Q: What does r²SCAN give for Y6GeSe5 (space group C2/m, #12)?
A: The wavelength (dip in reflectance) is 630 nm and the reflectance (dip in reflectance) is 10 %.

Q: What does r²SCAN give for Sr2Cu3InGa4 (space group P-4m2, #115)?
A: The wavelength (dip in reflectance) is 410 nm and the reflectance (dip in reflectance) is 43 %.

Task: estimate the r²SCAN result for ZrRuPtZn (space group F-43m, #216).
Answer: wavelength (dip in reflectance) 520 nm and reflectance (dip in reflectance) 43 %

Task: estimate the r²SCAN result for PtBe12 (space group I4/mmm, #139).
Answer: wavelength (dip in reflectance) 490 nm and reflectance (dip in reflectance) 42 %

Task: estimate the r²SCAN+rVV10 result for La2Sc2Bi2P (space group I4/mmm).
Answer: wavelength (dip in reflectance) 690 nm and reflectance (dip in reflectance) 35 %

Q: What does r²SCAN give for La3Zn2Ga4 (space group C2/m, #12)?
A: The wavelength (dip in reflectance) is 700 nm and the reflectance (dip in reflectance) is 43 %.

Q: What does r²SCAN give for Sc2AgGa2 (space group P4/mbm, #127)?
A: The wavelength (dip in reflectance) is 610 nm and the reflectance (dip in reflectance) is 47 %.

Task: estimate the r²SCAN result for FeCo2 (space group P-3m1, #164).
Answer: wavelength (dip in reflectance) 480 nm and reflectance (dip in reflectance) 47 %